We ran r²SCAN on InGaP2(110) with a Sc3Si5 overlayer and found that its interface energy is 0.02 J/m².
When the WSi2(101) (molybdenum disilicide structure)–Ir(001) interface is calculated with r2SCAN+rVV10 (remark: this method failed its lab check), the work of separation is 5.07 J/m², the work of adhesion (at most twice the metal's surface energy) is 5.07 J/m² and the contact angle is 65 degrees.
When a crystalline Mo3AlN4/a-HfO2 stack, interfacial oxygen 7 nm⁻² is calculated with r²SCAN (remark: a learned potential made the glass), the work function of the parted electrode is 5.120 eV.
When P212121 BaSiO3(001) on P21/c Pb2O3(10-2) is calculated with r2SCAN+rVV10, the work of separation is 0.60 J/m², the shortest distance across is 2.35 Å and the interface dipole is -0.47 eV.
When cubic CuI(100) deposited on cubic CdS(100), fit 2 is calculated with HSE (remark: not checked against measurements), the valence offset (film less substrate) is 1.87 eV and the conduction offset (film less substrate) is 2.31 eV.
When body-centered cubic Mo(110)/hexagonal NbB2(10-11) is calculated with r2SCAN+rVV10, the work of separation is 4.54 J/m², the shortest distance across is 2.33 Å and the contact potential is 0.43 eV.
When P-4m2 Ga2AsP(112) [zincblende (110)] on Fd-3m Si(110), fit 2 is calculated with r2SCAN+rVV10, the work of separation is 2.69 J/m², the shortest distance across is 2.29 Å and the interface dipole is -0.21 eV.
When Ge(110) with a ZrGe2 overlayer is calculated with r²SCAN, the interface energy is 1.13 J/m².
When Si(110) with a Mo3Si overlayer, with segregated Zn is calculated with r²SCAN, the interface energy is 1.28 J/m².
When orthorhombic GeSe(001)/cubic CaS(100) is calculated with r2SCAN+rVV10, the work of separation is 0.25 J/m², the shortest distance across is 3.04 Å and the interface dipole is 0.32 eV.
When P3121 GeO2(10-11) on Im-3m Fe(110) is calculated with r2SCAN+rVV10 (remark: carriers leaked into the film; an idealized interface; this method failed its lab check), the inverse interface capacitance with frozen ions is -3.2 m²/F and the added equivalent oxide thickness with frozen ions is -1.1 Å.
When P occupying the Si site at the junction of C49 TiSi2(010) with Si(001) (at a coverage of 1.69 × 10¹⁴ atoms cm⁻²) is calculated with HSE (remark: an idealized interface; the same calculation in r2SCAN failed its lab check), the electron barrier is 0.62 eV and the hole barrier is 0.53 eV.
When AlGaN2(10-10) with an AuCu3 overlayer is calculated with r²SCAN, the interface energy is 1.94 J/m².
When amorphous Zr0.6Si0.4O2 on InGaAs2 is calculated with dielectric-dependent PBE0 (remark: a learned potential made the glass; this method failed its lab check), the calculated insulator gap is 6.727 eV.
We ran r2SCAN with HSE06 band edges on CoSn2 on GaN(0001) (remark: this method failed its lab check) and found that its electron barrier is 0.67 eV and its hole barrier is 2.48 eV.
When tetragonal CuAl2(101)/orthorhombic MoO3(100) is calculated with r2SCAN+rVV10, the shortest distance across is 1.74 Å and the interface dipole is -1.85 eV.